DFT results

Compound  Symmetry  Case  Functional  Remark  Formation energy [eV]
gamma-GaSe  R3m  neutral Se vacancy (site 1 of 2), 28-atom cell, Ga-rich  PBE+D3  doubtful: it includes the strain energy of another functional's geometry  1.5
Al6As3SbP2  Cm  neutral Sb-on-P antisite, 36-atom cell, from the pure elements  PBE  doubtful: it includes the strain energy of another functional's geometry  1.5
W2MoSi6  C222  neutral H_i center, vs. pure elements, 36 atoms/cell  MACE-MPA-0 (machine-learned potential)  -  1.4
Cd4SSe3  P3m1  neutral Vac_S center, vs. pure elements, 32 atoms/cell  PBEsol  -  2.7
AlAg  P4/mmm  neutral Ag vacancy (next to 8 Ag and 4 Al), 24-atom cell, Ag-rich  r2SCAN  doubtful  0.7
KCdSb  P4/nmm  neutral Vac_K center, vs. pure elements, 24 atoms/cell  SevenNet-0+D3(BJ) (machine-learned potential)  -  1.6
WMoO6  P4mm  neutral Mo vacancy, 32-atom cell, from the pure elements  optB88-vdW  doubtful: it includes the strain energy of another functional's geometry  15.8
Zn2SSe  R3m  neutral Vac_Se center, vs. pure elements, 28 atoms/cell  r2SCAN  -  3.5
Hf4C3N  Pm-3m  neutral Vac_Hf center (next to 6 C), vs. pure elements, 32 atoms/cell  r2SCAN  -  8.5
Zn3SSe2  P3m1  neutral Cu_i center, vs. pure elements, 24 atoms/cell  PBE  -  2.5
Mg3B2O6  Pnnm  neutral Vac_B center, vs. pure elements, 44 atoms/cell  PBEsol  -  10.6
MgZn2S3  R3m  neutral Vac_S center (next to 4 Zn), vs. pure elements, 24 atoms/cell  PET-OMat-S+D3(BJ) (machine-learned potential)  -  3.9
AlCu  C2/m  neutral Cu_Al center, 36-atom cell, Al-rich growth conditions  PBE  -  0.1
Ta4CN  P-3m1  neutral C_N center, vs. pure elements, 24 atoms/cell  PET-OMat-S (machine-learned potential)  -  0.4
silicon carbide  Imm2  neutral Vac_C center (site 3 of 3), 30-atom cell, Si-rich growth conditions  PBE  -  0.0
InGa3Al2P6  P1  neutral Al vacancy (site 2 of 2), 24-atom cell, from the pure elements  PBEsol+D3  doubtful: it includes the strain energy of another functional's geometry  4.7
hafnium germanate  Cmmm  neutral Vac_Ge center, vs. pure elements, 48 atoms/cell  AM05  doubtful: it includes the strain energy of another functional's geometry  10.6
Cu2CdSnO4  P312  neutral Vac_Cu center, vs. pure elements, 24 atoms/cell  PBEsol  -  1.0
Ga6P5As  Cm  neutral Vac_Ga center (site 3 of 6), vs. pure elements, 36 atoms/cell  r2SCAN  doubtful: it includes the strain energy of another functional's geometry  3.2
Ti2CN  P4/mmm  neutral Vac_N center, vs. pure elements, 32 atoms/cell  AM05  doubtful: it includes the strain energy of another functional's geometry  3.3
Sn4Ge7Si  P3m1  neutral Ge-on-Sn antisite (site 1 of 4), 36-atom cell, from the pure elements  PET-OMAD-S (machine-learned potential)  -  -0.1
AgCu3Ni2Sn2  Pm  neutral Sn_Ni center (site 2 of 2), vs. pure elements, 32 atoms/cell  r2SCAN  doubtful: it includes the strain energy of another functional's geometry  1.9
CdZnTe2  R3m  neutral Vac_Cd center, vs. pure elements, 28 atoms/cell  PBE  -  2.3
Hg4ZnTe5  Cm  neutral Hg vacancy (site 4 of 4), 30-atom cell, from the pure elements  PBE  doubtful  1.4
H2CdO2  P-3m1  neutral Cd vacancy, under -1.6% of biaxial strain in the (0001) plane (on the ordered crystal's own axes), 45-atom cell, from the pure elements  rSCAN  doubtful: it includes the strain energy of another functional's geometry  5.5
Cs5Cl3Br2  Cmmm  neutral Br_Cl center (site 2 of 2), vs. pure elements, 30 atoms/cell  MACE-MPA-0 (machine-learned potential)  -  0.3
parascandolaite (potassium magnesium fluoride)  -  neutral Vac_F center, vs. pure elements, 40 atoms/cell  PBEsol  -  6.8
Al2SeS  P-6m2  neutral Se_S center, vs. pure elements, 32 atoms/cell  rev-vdW-DF2  -  0.5
macedonite (lead titanate)  -  neutral Pb_Ti center, referenced to the elemental phases, 40 atoms per supercell, biaxial ε∥ = +2% in (001)  AM05  doubtful: it includes the strain energy of another functional's geometry  7.5
In2GaAl2P5  Cm  neutral Vac_P center (site 1 of 5), vs. pure elements, 30 atoms/cell  PBEsol+D3  doubtful: it includes the strain energy of another functional's geometry  2.5
Al4Se3S  Cm  neutral S_i center, vs. pure elements, 32 atoms/cell  rev-vdW-DF2  -  -1.1
beta-molybdenum diboride  R-3m  neutral H_i center, 24-atom cell, Mo-rich growth conditions  PBE  -  1.0